DFT results

rev-vdW-DF2//r2SCAN+rVV10 run on amorphous SiO2 with 4.1 OH per nm², reaction OH* + OctPO3H2 → C8H18O3P* + H2O (OctPO3H2 = octylphosphonic acid), 2.90 nm² cell (remark: r2SCAN+rVV10 missed its lab check on barriers; one patch of a glass that a learned potential made; the slab has a lower form) finished: activation barrier (from the adsorbed state) = 1.03 eV, transition-state energy (relative to the separated reactants) = -0.66 eV
r2SCAN+rVV10 run on dimer-reconstructed Si(100)-(2×1) surface with each dimer atom capped by one F, etch step (*Si)2(*SiF)Si• + PF5(g) → (*Si)2(*SiF)SiF + PF4(g) (the dangling bond taking F from PF5), 1.18 nm² surface cell (remark: this method missed its lab check on barriers; its electronic state is in doubt; semilocal DFT tends to lower or remove radicals' barriers; the path was followed in a higher electronic state) finished: activation barrier (from the adsorbed state) = 0.66 eV, transition-state energy (relative to the separated reactants) = 0.32 eV, reverse barrier (from the adsorbed products) = 0.03 eV